| Crystal | Symmetry | System | Theory | Remark | Result |
|---|---|---|---|---|---|
| HfSnSi₂O₈ | I4̄m2, no. 119 | substitutional B impurity at the Si site (B_Si) (site 1 of 2), 12.5% B-doped | WC | - | total magnetic moment per cell 1 Bohr magnetons; maximum spin magnetic moment on a single atom 0.134 Bohr magnetons |
| GeTiO₃ | R3̄, no. 148 | isolated sheet, thickness of 2 layers | rev-vdW-DF2 | - | calculated minimum direct band gap 1.734 eV |
| Mo₄SeS₅Te₂ | - | isolated sheet | RPBE | doubtful | electron affinity 3.94 eV |
| Zn₃S₂Se(010) surface | Imm2, no. 44 | film thickness 5.8 Å | CHGNet 0.3.0 (machine-learned potential) | - | surface formation energy 0.35 J/m^2 |